Simulation summary

PBE0 gives Al6AsN5 (space group P31m) an onset of strong absorption (10 per μm) of 5.663 eV, a reflectance at 589 nm of 14.53 %, a refractive index at 589 nm of 2.232, an extinction coefficient at 589 nm of 0.000, a refractive index at 193 nm of 2.983 and an extinction coefficient at 193 nm of 1.138. HSE06+D3(BJ) gives a 2D form of Hf2ZrTaS8 (space group C2/m) (number of layers: 1) (remark: doubtful: it includes the strain energy of another functional's geometry) a formation energy of -1.53 eV per atom.